Calculated properties

- amorphous InZnO_x (In/Zn = 5/1), In atom (bonded to 7 O; 3.93 Å from the defect) at interstitial H (charge -1; as H on metal; nearest metals In at 1.9 Å, In at 1.9 Å, In at 3.1 Å, In at 3.3 Å and Zn at 3.4 Å): LAK on r²SCAN geometries (remark: such values missed their lab check, which had only other elements; a learned potential made the glass; usually not the lowest form at this charge) ¹¹⁵In quadrupolar coupling constant C_Q -283 MHz
- amorphous InZnO_x (In/Zn = 2/1), In atom (bonded to 5 O; to 6 O without the defect; 2.46 Å from the defect) at an O vacancy holding one H (charge -1; as H on metal; the missing O was bonded to 4 In; nearest metals In at 2.0 Å, In at 2.2 Å, In at 2.3 Å, In at 2.6 Å and Zn at 3.5 Å): DFT (r2SCAN) (remark: such values missed their lab check, which had only other elements; a learned potential made the glass; it may ionize in a larger cell; metals trap two of the electrons, and in HSE06 such forms are almost never as stable as charge +1) ¹¹⁵In quadrupolar coupling constant C_Q -115 MHz, asymmetry η_Q of the quadrupole coupling tensor 0.69